First-principles data

rhombohedral CsGeBr3 [R3m]
functional: PBEsol+D3
remark: doubtful: this method may have relaxed the cell to another structure than the given one
volume: 33 A^3/atom

O2 Se1 Y2 [P-3m1], +2% strain applied along the [0001] axis
functional: DFT-PBEsol
electron band mass: 0.61 m_0

W2AlN3 [Immm]
functional: PET-MAD-S 1.6 (machine-learned potential)
volume: 9 A^3/atom

Ga1 In1 O3 [Cm], -1.5% strain applied along the [010] axis
functional: PBE+D3
electron band mass: 0.16 m_0

Mo1 Re1 S2 Se2 [P-6m2]
functional: DFT (LDA)
net magnetic moment μ: 0.0 μ_B/atom

Ti3AlC [Pm-3m]
functional: DFT-PBEsol
volume: 14 A^3/atom

Mo2SSe3, sheet, +3% uniaxial strain along a shortest lattice vector, other dimensions held
functional: HSE06@PBE
remark: doubtful
CBM depth below vacuum: 3.5 eV

Ge2 Pt1 [I4/mmm]
functional: rSCAN
remark: doubtful: it includes the strain energy of another functional's geometry
total-energy difference E − E_Pnnm: 445.6 meV/atom

Hf3 O8 Zr1 [P-42m]
functional: DFT-r2SCAN
remark: without LO-TO splitting
highest phonon wavenumber at q = 0 (without LO–TO splitting): 729 cm⁻¹

KPb2 [Fd-3m]
functional: DFT-r2SCAN
formation energy from the elements: -0.2 eV per atom

C2 N2 S2 Sr1 [C2/c]
functional: optB88-vdW
remark: doubtful
electron band mass: 1.55 m_0

omega-Ti, under an applied pressure of 2 GPa
functional: DFT-PBE
volume change: -1.695 %

Li5ZrP3 [C2/c]
functional: PET-OMat-S (machine-learned potential)
remark: without LO-TO splitting
highest phonon wavenumber at q = 0 (without LO–TO splitting): 443 cm⁻¹

In6AlSb7 [Cm]
functional: DFT-PBE
mean distance d_avg of the 4 nearest atoms from the In site: 2.867 Å

Al1 In1 N3 Y1 [C2/m]
functional: DFT-r2SCAN
directional harmonic mean hole mass ⟨1/mh*⟩⁻¹: 0.620 m_0

Cd1 S6 Zn5 [P3m1]
functional: MS2
computed minimum vertical band gap: 2.033 eV